PBEsol+D3 run on (010) CuPS surface (space group Pnma), slab thickness = 8.8 Å finished: density of electronic states g(E) within roughly 0.2 eV on either side of the Fermi level = 0.346 states/eV per atom
r²SCAN+D3(BJ) run on (11-20) ScInO surface (space group R-3m), slab thickness = 10.3 Å finished: density of electronic states g(E) within roughly 0.2 eV on either side of the Fermi level = 0.299 states/eV per atom